Calculated properties

Task: estimate the r²SCAN result for Mg3Ag (space group #194).
Answer: lightness in the CIE L*a*b* color space 91, redness (a*) 2, b* coordinate in CIELAB colour space -3 and chroma C* 4

Q: What does r²SCAN give for NbAuZn4 (space group #191)?
A: The lightness in the CIE L*a*b* color space is 73, the redness (a*) is -1, the b* coordinate in CIELAB colour space is 10 and the chroma C* is 10.